BaNb2O6 [Cm]; r²SCAN; maximum thickness-shear electromechanical coupling coefficient k²: 74.9 %